DFT results

compound; space group; system; theory; remark; result
cubic KTaO3; -; gallium incorporated on the tantalum sublattice, 1/8 substitution; DFT-r2SCAN; -; "lattice constant a 3.989 Å; mean distance from the doped site to its 6 nearest neighbours 2.020 Å; change in volume per atom -0.127 %"
Sc4AuSe3; P2/c; -; DFT-r2SCAN; -; "lattice constant a 6.845 Å; lattice constant b 7.789 Å; lattice constant c 6.619 Å; density 6.118 g/cm³; mean distance to the nearest neighbour 2.730 Å; β of the conventional cell 109.3 °"
HfSnGe2O8; Imm2, #44; -; DFT-PBEsol; -; lowest optical phonon at the zone centre (negative if imaginary) 52.55 cm⁻¹
Ir2In3; P-3m1; (0001) surface, 5.5 Å film; HISS; doubtful; density of states within about 0.2 eV of the Fermi level 0.436 states/eV per atom
Ta5W3; P4/mmm; Zr substituting for Ta (site 3 of 3), 1 in 20; BEEF-vdW; -; substitution energy 0.69 eV
BaCa2LaAg4; R-3m, #166; neutral lanthanum-on-calcium antisite defect, relative to the pure elements, supercell of 32 atoms; r²SCAN+D3(BJ)-ATM; -; formation energy 0.21 eV
Ge18S18AsSe17; -; isolated sheet; DFT (LDA); doubtful; work function 4.05 eV
Sr2Au2Bi; Cmmm, #65; (110) facet, film 13.5 angstroms in thickness; DFT-PBEsol; doubtful; work function 2.66 eV
NbRhAu; I4mm; (110) surface, 7.1 Å film; MGGAC; -; work function 4.84 eV
TiPt4Pd3Si8; Pm, #6; gallium incorporated on the platinum sublattice (site 3 of 4), 1/8 substitution; DFT-HSE06; -; density of states within about 0.4 eV of the Fermi level 0.273 states/eV per atom
YGaSe2; R-3m, #166; -; PET-OMat-S (machine-learned potential); without LO-TO splitting; highest zone-center phonon 196 cm⁻¹
Rh2Pt; I4/mmm; -; DFT (LDA); -; density of states within about 0.4 eV of the Fermi level 1.548 states/eV per atom